First-principles data

When Ti4Hf2N3S3 (C2/c, no. 15) is calculated with r2SCAN, the mean atoms-in-molecules (AIM) basin volume for Hf is 11.6 Å³, the mean atoms-in-molecules (AIM) basin volume for Ti is 9.3 Å³, the mean atoms-in-molecules (AIM) basin volume for N is 12.1 Å³ and the mean atoms-in-molecules (AIM) basin volume for S is 19.8 Å³.
We ran r2SCAN+rVV10 on Pa2Pb3Se8 (C2/m, no. 12) and found that its mean atoms-in-molecules (AIM) basin volume for Pb is 25.6 Å³, its mean atoms-in-molecules (AIM) basin volume for Pa is 20.6 Å³ and its mean atoms-in-molecules (AIM) basin volume for Se is 35.8 Å³.
When Al3PdNb12 (Pmmm, no. 47) is calculated with r2SCAN, the mean atoms-in-molecules (AIM) basin volume for Nb is 17.6 Å³, the mean atoms-in-molecules (AIM) basin volume for Pd is 20.5 Å³ and the mean atoms-in-molecules (AIM) basin volume for Al is 15.4 Å³.
We ran r2SCAN+U on PtFeSbO6 (P-31c, no. 163) and found that its mean atoms-in-molecules (AIM) basin volume for Fe is 8.1 Å³, its mean atoms-in-molecules (AIM) basin volume for Pt is 12.2 Å³, its mean atoms-in-molecules (AIM) basin volume for Sb is 8.9 Å³ and its mean atoms-in-molecules (AIM) basin volume for O is 11.6 Å³.
We ran r2SCAN+U on NiTeO2 (P1) and found that its mean atoms-in-molecules (AIM) basin volume for Ni is 11.8 Å³, its mean atoms-in-molecules (AIM) basin volume for Te is 26.8 Å³ and its mean atoms-in-molecules (AIM) basin volume for O is 13.9 Å³.
When CoBaTeO6 (C2, no. 5) is calculated with r2SCAN+U, the mean atoms-in-molecules (AIM) basin volume for Ba is 25.7 Å³, the mean atoms-in-molecules (AIM) basin volume for Co is 6.8 Å³, the mean atoms-in-molecules (AIM) basin volume for Te is 8.7 Å³ and the mean atoms-in-molecules (AIM) basin volume for O is 14.7 Å³.
We ran r2SCAN+rVV10 on ThGdKTe6 (Amm2, no. 38) and found that its mean atoms-in-molecules (AIM) basin volume for K is 22.5 Å³, its mean atoms-in-molecules (AIM) basin volume for Gd is 18.6 Å³, its mean atoms-in-molecules (AIM) basin volume for Th is 22.9 Å³ and its mean atoms-in-molecules (AIM) basin volume for Te is 42.1 Å³.
When RbFe2SnBr8 (P1) is calculated with r2SCAN+U+rVV10, the mean atoms-in-molecules (AIM) basin volume for Rb is 29.8 Å³, the mean atoms-in-molecules (AIM) basin volume for Fe is 13.2 Å³, the mean atoms-in-molecules (AIM) basin volume for Sn is 24.7 Å³ and the mean atoms-in-molecules (AIM) basin volume for Br is 39.1 Å³.
When CdMgCaCl6 (P-31c, no. 163) is calculated with r2SCAN+rVV10, the mean atoms-in-molecules (AIM) basin volume for Ca is 13.4 Å³, the mean atoms-in-molecules (AIM) basin volume for Mg is 5.5 Å³, the mean atoms-in-molecules (AIM) basin volume for Cd is 15.6 Å³ and the mean atoms-in-molecules (AIM) basin volume for Cl is 30.6 Å³.
When In5PtCa3 (P-62m, no. 189) is calculated with r2SCAN, the mean atoms-in-molecules (AIM) basin volume for Ca is 14.8 Å³, the mean atoms-in-molecules (AIM) basin volume for Pt is 28.1 Å³ and the mean atoms-in-molecules (AIM) basin volume for In is 30.8 Å³.
When VNa3K3I8 (R-3m, no. 166) is calculated with r2SCAN+U+rVV10, the mean atoms-in-molecules (AIM) basin volume for K is 22.5 Å³, the mean atoms-in-molecules (AIM) basin volume for Na is 10.3 Å³, the mean atoms-in-molecules (AIM) basin volume for V is 14.2 Å³ and the mean atoms-in-molecules (AIM) basin volume for I is 54.6 Å³.
We ran r2SCAN on Fe6CrGe (Pm-3, no. 200) and found that its mean atoms-in-molecules (AIM) basin volume for Cr is 11.4 Å³, its mean atoms-in-molecules (AIM) basin volume for Fe is 12.0 Å³ and its mean atoms-in-molecules (AIM) basin volume for Ge is 15.2 Å³.